{"compound": "Li2GeMoN4", "space_group": "I-4, tetragonal", "method": "HSE", "calculated least direct gap [eV]": 2.88, "calculated band gap with spin-orbit coupling [eV]": 2.75}
{"compound": "langbeinite (sulfate of potash magnesia)", "method": "HSE", "calculated least direct gap [eV]": 7.71, "calculated band gap with spin-orbit coupling [eV]": 7.69}
{"compound": "erbium triiodide", "space_group": "C2/m, monoclinic", "method": "HSE", "remark": "4f levels left out", "calculated least direct gap [eV]": 3.60, "calculated band gap with spin-orbit coupling [eV]": 3.28, "calculated least direct gap with spin-orbit coupling [eV]": 3.46}
{"compound": "BaLa4Si3O13", "space_group": "P6_3, hexagonal", "method": "HSE", "calculated least direct gap [eV]": 6.46, "calculated band gap with spin-orbit coupling [eV]": 6.43}
{"compound": "CuCr3O8", "space_group": "C2/m, monoclinic", "method": "r2SCAN+U", "calculated least direct gap [eV]": 0.55}
{"compound": "Mn2O(PO4)2", "space_group": "Pnma, orthorhombic", "method": "HSE", "calculated least direct gap [eV]": 2.06}
{"compound": "BaMgBe2Cl8", "space_group": "R-3, rhombohedral", "method": "HSE", "calculated least direct gap [eV]": 6.63, "calculated band gap with spin-orbit coupling [eV]": 6.54}
{"compound": "C6H6BBrO2", "space_group": "P-1", "method": "HSE", "calculated least direct gap [eV]": 4.58, "calculated band gap with spin-orbit coupling [eV]": 4.58}